Calculated properties

## Ca4Au2O [P21/m]
r2SCAN meta-GGA results
unit cell dimension a: 6.721 Å
unit cell dimension b: 6.958 Å
lattice constant c: 8.239 Å
crystallographic density D_x: 5.155 g/cc
mean NN distance: 2.431 Å
β (conventional cell): 107.6 °

## CoFeBi2O8 [Cmmm], at 1.5 GPa
HSE06 hybrid DFT results
magnetic moment: 0.41 Bohr magnetons per atom